Calculations on trigonal Ti3Rh2Cu (space group P-3m1, no. 164) with MVS yield a density of electronic states g(E) within roughly 0.2 eV on either side of the Fermi level of 1.021 states/eV per atom.
Calculations on trigonal W2Ti2S3Te5 (space group P3m1, no. 156) with optB88-vdW yield a V/N of 24.2 Å³ per atom.
With HLE16, we obtain for ZnNi2Br6 (space group P-31m) (on the lattice of CdNi2Br6) a maximum atom-resolved spin moment of 1.283 μ_B.
Calculations on tetragonal Li2AlBSe4 (space group I-4, no. 82) with PBEsol yield a Debye temperature from elastic constants of 286.2 K.
Calculations on orthorhombic HfNb2Cr2N5 (space group Imm2, no. 44) with r2SCAN yield a calculated E_gap of 0.00 eV.
Calculations on tetragonal RuNi3Cu4 (space group P-4m2, no. 115) with LDA (remark: doubtful) yield a V/N of 10.9 Å³ per atom.
With PBEsol, we obtain for LiNaAl2Se4 (space group I-42m) (on the lattice of LiAgAl2Se4) a c11 of 61.59 GPa, a c12 of 52.41 GPa, a c13 of 40.95 GPa, a c33 of 63.84 GPa and a c44 of -1.51 GPa.
With LDA, we obtain for Cd2HgZnSeTe3 (space group Pmm2) a V/N of 29.8 Å³ per atom.